Compound  System  Functional  Remark  Defect concentration for a 10% reduction in lattice thermal conductivity at room temperature [cm^-3]  Defect concentration for a 50% reduction in lattice thermal conductivity at room temperature [cm^-3]
zincblende SiC  Li_Si center, neutral defect with 3 unpaired electrons  PBEsol (partly with r2SCAN force constants) + T-matrix and Boltzmann transport  the same calculation in r2SCAN missed its lab check; leaves out scattering by the defect's spin or reorientation; may not be converged in the phonon mesh; the change in the bonds probably reaches beyond the atoms calculated; from a small supercell, whose images affect the defect strongly  4.6e+18  7e+19
ZB InP  Sc_In center, neutral charge state  HSE06 (partly with r2SCAN force constants) + T-matrix and Boltzmann transport  the same calculation in r2SCAN missed its lab check  4.9e+18  6.4e+19